DFT results

bare Ru(0001), reaction HfCp(NMe2)3 → Hf(C5H5)(NMe2)2* + NMe2* (HfCp(NMe2)3 = (cyclopentadienyl)tris(dimethylamido)hafnium) at a full inhibitor layer of butanal (bound by butanal → C4H7O* + ½ H2; 3.8 per nm²), 1.57 nm² cell, gas at 10 Pa | transition-state theory on rev-vdW-DF2//r2SCAN+rVV10 (remark: not checked against measurements; an unconfirmed saddle; the product can fall back, so it assumes a further step that takes 1 s; with estimated vibrations) | base-10 logarithm of the per-site net rate in s⁻¹ at 150 °C, assuming no competing reactions: -33.8 | base-10 logarithm of the per-site net rate in s⁻¹ at 250 °C, assuming no competing reactions: -31.3 | base-10 logarithm of the per-site net rate in s⁻¹ at 350 °C, assuming no competing reactions: -29.5
one Cu atom on a free-standing pristine TaS2 monolayer with the trigonal prismatic 1H structure | r2SCAN+rVV10 on rev-vdW-DF2 geometries (remark: not checked against measurements; noisy, as this method makes the sheet falsely magnetic) | barrier to cross the sheet from its landing position: 3.29 eV
the gas-phase dissociative electron attachment e⁻ + HfCl3(StBu) → HfCl3 + StBu⁻ | PBE0-D3(BJ)//ωB97X-D3(BJ) (remark: not checked against measurements) | reaction threshold energy from thermochemistry at 0 K: 2.00 eV
m-hafnium dioxide, Ir at the Hf position, total spin moment of 0 μB in the -5 charge state and 1 μB in the -6 charge state, with a metastable structure in the -5 charge state | r2SCAN meta-GGA (remark: the same atoms are lower as another defect; an unsure charge correction; one charge would lose its carrier to a band; such barriers missed their lab check, and real ones can be far lower) | classical thermal barrier for electron capture from the 1D configuration-coordinate model, starting charge state -5: 0.49 eV